Computed values

BaBAsS4 (Pnma); r2SCAN+rVV10; highest phonon frequency: 955 cm-1; highest longitudinal phonon frequency at gamma: 955 cm-1; mean phonon frequency: 265 cm-1; Debye temperature of the mean phonon frequency: 508 K; widest phonon gap: 332 cm-1; zero point energy: 49.2 meV/atom
cubic perovskite ZnAgF3; r2SCAN (remark: without LO-TO splitting); highest zone-center phonon: 480 cm-1
ZrCaGeO5 (P-1), 600 K; r2SCAN; lattice thermal conductivity (a): 1.7 W/(m K); lattice thermal conductivity (b): 1.9 W/(m K); lattice thermal conductivity (c): 1.9 W/(m K)
copper(I) tetracyanoborate (P-43m); r2SCAN; vibrational free energy (50 K): 115 meV/atom; vibrational free energy (100 K): 113 meV/atom; vibrational free energy (200 K): 102 meV/atom; vibrational free energy (298 K): 85 meV/atom; vibrational free energy (600 K): 1 meV/atom; vibrational free energy (1000 K): -158 meV/atom